DFT results

With r²SCAN, we obtain for the (10-13) surface of MgTaAs2 (P63/mmc) a surface energy of 0.99 J/m². With r²SCAN, we obtain for the Cs₂Mo₂O₇ (011) surface (P1̄) a surface energy of 0.19 J/m².